{"formula": "solid Cr(C13H15)2 (C13H15 has SMILES CC(C)(C)[c-]1ccc2ccccc21)", "case": "molecular crystal, sp. gr. P21/c, Z(primitive) = 2", "xc": "rev-vdW-DF2", "remark": "this method missed its lab check on differences between like compounds", "ΔZPE of sublimation [kJ mol⁻¹]": -2.7}
{"formula": "sublimation Ga2(C5H10N)2(Me)4(s) → Ga2(C5H10N)2(Me)4(g) (C5H10N has SMILES [NH-]C1CCCC1)", "case": "molecular crystal, space group P21, hypothetical packing copied from the Al analogue", "xc": "rev-vdW-DF2", "remark": "this method missed its lab check on differences between like compounds", "ΔZPE of sublimation [kJ mol⁻¹]": -3.8}
{"formula": "solid Fe(C11H16N)2 (C11H16N has SMILES c1cc[c-](CN2CCCCC2)c1)", "case": "molecular crystal, sp. gr. P21/c, Z(primitive) = 2", "xc": "rev-vdW-DF2", "remark": "this method missed its lab check on differences between like compounds", "ΔZPE of sublimation [kJ mol⁻¹]": -2.5}
{"formula": "sublimation 1/2 Li2(hmds)2(C4H10O)2(s) → LiC10H28NOSi2(g) (C4H10O has SMILES CCOCC)", "case": "molecular crystal, sp. gr. P-4n2, Z(primitive) = 2", "xc": "rev-vdW-DF2", "remark": "this method missed its lab check on differences between like compounds", "ΔZPE of sublimation [kJ mol⁻¹]": -6.8}
{"formula": "solid Ni(C12H28NP2SeTe)2 (C12H28NP2SeTe has SMILES CC(C)P(=[Se])(N=P([Te-])(C(C)C)C(C)C)C(C)C)", "case": "molecular solid, P-1, 1 f.u. per primitive cell", "xc": "rev-vdW-DF2", "remark": "this method missed its lab check on differences between like compounds", "ΔZPE of sublimation [kJ mol⁻¹]": -2.7}